DFT results

r²SCAN+rVV10 predicts that CoRu11O48 (P1) has a shear modulus of 11 GPa and a Young's modulus of 28 GPa.
r2SCAN gives Pb$_{3}$GeO$_{5}$ (#4) a shear modulus of 25 GPa and a Young's modulus of 59 GPa.
r2SCAN gives SnTi$_{3}$C$_{4}$ (#221) a shear modulus of 164 GPa and a Young's modulus of 400 GPa.
PBEsol predicts that Ta4SiC2 (Cmcm) has a shear modulus of 124 GPa and a Young's modulus of 322 GPa.
r²SCAN+D4 predicts that BiTmTe$_{3}$ (#160) has a shear modulus of 19 GPa and a Young's modulus of 45 GPa.
r2SCAN predicts that CoHf$_{4}$N$_{2}$ (#63) has a shear modulus of 130 GPa and a Young's modulus of 320 GPa.
r²SCAN+rVV10 gives BiCuS (Pnma) a shear modulus of 12 GPa and a Young's modulus of 35 GPa.
r2SCAN predicts that ZnHf (#63) has a shear modulus of 70 GPa and a Young's modulus of 176 GPa.
r²SCAN+rVV10 predicts that monoclinic BiSrO$_{3}$ has a shear modulus of 56 GPa and a Young's modulus of 146 GPa.
r2SCAN gives PtEr$_{7}$S$_{5}$ (#63) a shear modulus of 51 GPa and a Young's modulus of 130 GPa.
LDA predicts that Pt$_{3}$Pd$_{2}$La (#191) has a shear modulus of 79 GPa and a Young's modulus of 210 GPa.
r2SCAN gives CuNi$_{4}$La$_{2}$Ge$_{3}$ (#99) a shear modulus of 33 GPa and a Young's modulus of 91 GPa.
r²SCAN+rVV10 gives YS$_{2}$H$_{2}$Cl (#11) a shear modulus of 13 GPa and a Young's modulus of 33 GPa.
r2SCAN predicts that MgBa$_{2}$F$_{6}$ (#139) has a shear modulus of 37 GPa and a Young's modulus of 94 GPa.
r2SCAN predicts that FeRhSb4 (P-1) has a shear modulus of 58 GPa and a Young's modulus of 139 GPa.
r²SCAN+rVV10 gives SrZnO2 (Pnma) a shear modulus of 55 GPa and a Young's modulus of 141 GPa.